Simulation summary

calcite-type MnCO₃ by r2SCAN+U -> calculated density 3.69 g/cm3, energy above the lowest-energy combination of other phases -161 meV per atom [experimental value: density 3.633 g/cm³ (rhodochrosite, 294.3 K)]
orthorhombic SnZn₅La₂ in Cmcm by DFT (r2SCAN) -> calculated density 6.96 g/cm3, energy above the lowest-energy combination of other phases 1 meV per atom, E_coh 2.83 eV per atom, density of states at the Fermi level 0.47 per eV per atom
CaBe2N2 in I4/mcm by rev-vdW-DF2 -> calculated density 2.74 g/cm3, energy above the lowest-energy combination of other phases -79 meV per atom
orthorhombic Al₂BaSe₂S₂ in Cccm by r2SCAN+rVV10 -> calculated density 3.63 g/cm3, energy above the lowest-energy combination of other phases 7 meV per atom, E_coh 4.66 eV per atom
tetragonal LiNH₂ by r2SCAN+D4 -> calculated density 1.24 g/cm3, energy above the lowest-energy combination of other phases -81 meV per atom [experimental value: density 1.178 g/cm³ (tetragonal)]
Li3Cd8 in R-3m by r2SCAN+rVV10 -> calculated density 7.29 g/cm3, energy above the lowest-energy combination of other phases 13 meV per atom, E_coh 1.58 eV per atom, density of states at the Fermi level 0.24 per eV per atom
orthorhombic AlGa₂N₃ in Cmc2₁ by DFT (r2SCAN) -> calculated density 5.22 g/cm3, energy above the lowest-energy combination of other phases 1 meV per atom, E_coh 4.92 eV per atom
orthorhombic Zn₄Y₃Si₄ in Immm by DFT (r2SCAN) -> calculated density 5.37 g/cm3, energy above the lowest-energy combination of other phases 101 meV per atom, E_coh 3.87 eV per atom, density of states at the Fermi level 0.45 per eV per atom
trigonal Ti₃PO₂ in P3̄m1 by DFT (r2SCAN) -> calculated density 4.91 g/cm3, energy above the lowest-energy combination of other phases 359 meV per atom, E_coh 5.80 eV per atom, density of states at the Fermi level 0.48 per eV per atom
hexagonal MoGe₂ in P6₂22 by DFT (r2SCAN) -> calculated density 8.88 g/cm3, energy above the lowest-energy combination of other phases 93 meV per atom, E_coh 4.51 eV per atom, density of states at the Fermi level 0.07 per eV per atom [experimental value: MoGe2 (β, MoSi2 type, I4/mmm): density 8.91 g/cm³ (calculated from X-ray cell)]
tetragonal Mg₂Ca₂As₂O in I4/mmm by DFT (r2SCAN) -> calculated density 3.69 g/cm3, energy above the lowest-energy combination of other phases 12 meV per atom, E_coh 4.06 eV per atom
orthorhombic Al₅O₉B in Cmc2₁ by DFT (r2SCAN) -> calculated density 2.94 g/cm3, energy above the lowest-energy combination of other phases -2 meV per atom, E_coh 6.51 eV per atom [experimental value: density 2.92 g/cm³ (ceramic, 99% dense)]
orthorhombic MgCaBaP₂ in Cmc2₁ by r2SCAN+rVV10 -> calculated density 3.44 g/cm3, energy above the lowest-energy combination of other phases 75 meV per atom, E_coh 3.88 eV per atom
orthorhombic K₂SbO₆P in Pnma by DFT (r2SCAN) -> calculated density 3.54 g/cm3, energy above the lowest-energy combination of other phases -8 meV per atom, E_coh 4.62 eV per atom [experimental value: density 3.53 g/cm³ (orthorhombic, X-ray density from cell)]
rhombohedral TaZr₃C₂N₂ in R3̄m by DFT (r2SCAN) -> calculated density 8.74 g/cm3, energy above the lowest-energy combination of other phases -3 meV per atom, E_coh 7.66 eV per atom, density of states at the Fermi level 0.29 per eV per atom
monoclinic NiMo₉Si₆ in Cm by r2SCAN+rVV10 -> calculated density 8.13 g/cm3, energy above the lowest-energy combination of other phases 77 meV per atom, E_coh 5.85 eV per atom, density of states at the Fermi level 0.71 per eV per atom
Ba4CeMn3O12 in R-3m by r2SCAN+U -> calculated density 6.19 g/cm3, energy above the lowest-energy combination of other phases -9 meV per atom
melilite-type MgSr₂Si₂O₇ by DFT (r2SCAN) -> calculated density 3.69 g/cm3, energy above the lowest-energy combination of other phases -18 meV per atom, E_coh 6.11 eV per atom
MnFe6Sn in Cmmm by DFT (r2SCAN) -> calculated density 7.90 g/cm3, energy above the lowest-energy combination of other phases 137 meV per atom, E_coh 4.19 eV per atom, density of states at the Fermi level 0.57 per eV per atom
tetragonal GaKTe₂ in I4̄2d by r2SCAN+rVV10 -> calculated density 4.30 g/cm3, energy above the lowest-energy combination of other phases 51 meV per atom, E_coh 3.03 eV per atom
trigonal NiCuS₂ in P3m1 by r2SCAN+rVV10 -> calculated density 5.08 g/cm3, energy above the lowest-energy combination of other phases 82 meV per atom, E_coh 4.12 eV per atom, density of states at the Fermi level 0.55 per eV per atom
MnP-type NiSi in Pnma by DFT (r2SCAN) -> calculated density 6.05 g/cm3, energy above the lowest-energy combination of other phases -31 meV per atom, density of states at the Fermi level 0.25 per eV per atom [experimental value: density 5.86 g/cm³ (B31 (MnP type))]
MgTiPt2 in Fm-3m by DFT (r2SCAN) -> calculated density 12.28 g/cm3, energy above the lowest-energy combination of other phases 49 meV per atom, E_coh 5.36 eV per atom, density of states at the Fermi level 0.63 per eV per atom
Ce3Th4O14 in C2/m by r2SCAN+rVV10 -> calculated density 8.87 g/cm3, energy above the lowest-energy combination of other phases 8 meV per atom, E_coh 7.77 eV per atom